Task: estimate the DFT (r2SCAN) result for Ti2Nb2GaC3 (P63/mmc).
Answer: atomic volume 12 Å³/atom

Q: What does DFT (r2SCAN) give for intermetallic Ba2Pd3Au (R-3m)?
A: The atomic volume is 22 Å³/atom.

Q: What does r2SCAN+rVV10 give for GdO(IO3) (Pca2_1)?
A: The CBM effective mass is 0.96 mₑ.

Q: What does DFT (r2SCAN) give for ScNbGe (scandium niobium germanide) (I4/mmm)?
A: The number of electrons in occupied 4p states per Ge atom is 3.2 and the centroid of the occupied Ge 4p PDOS (EF = 0) is -2.71 eV.

Task: estimate the DFT (r2SCAN) result for Ba2CoN2 (barium cobalt nitride) (I4/mmm).
Answer: Weiss constant θ 0.84 K

Q: What does DFT (r2SCAN) give for intermetallic Ni9Pt2Cu (P4/mmm)?
A: The B0 is 216 GPa.

Task: estimate the r2SCAN shifted to the HSE06 gap result for LiB13C2 (Imma).
Answer: direct optical absorption onset E_onset at 1 μm⁻¹ 3.87 eV, calculated absorption onset energy minus bandgap 0.48 eV, direct optical absorption onset E_onset at 10 μm⁻¹ 4.09 eV, coefficient of direct absorption for 589 nm light 0.00 per μm and maximum theoretical PV efficiency for a 0.5-micrometer-thick absorber (direct absorption only) 0.2 %

Task: estimate the DFT (r2SCAN) result for intermetallic LaYInGa (P4mm).
Answer: density of electronic states at εF 0.59 per eV per atom